- nitrogen replacing a dangling-bond germanium atom back-bonded to three germanium atoms close to the Ge(001)–GeO2 interface, 1.5 angstroms inside the germanium from interface 2: TASK (remark: one site in one model; one charge is only metastable; the same calculation in HSE06 missed its lab check) defect level (-1/-2) above EV of germanium 0.87 eV